Task: estimate the BEEF-vdW result for Hf3ZrC4 [I4/mmm].
Answer: formation energy from the elements -0.98 eV atom⁻¹

Q: What does DFT-PBEsol give for RaSe2 [C2/c, no. 15]?
A: The bulk modulus B is 33 GPa.

Task: estimate the DFT-r2SCAN result for Cd4PbS5 [I4/mmm, no. 139] (remark: without LO-TO splitting).
Answer: highest phonon wavenumber at q = 0 (without LO–TO splitting) 278 cm⁻¹

Task: estimate the MACE-MPA-0 (machine-learned potential) result for SrCa3Hg2Ge2 [P-4m2, no. 115].
Answer: Debye temperature from elastic constants 228.2 K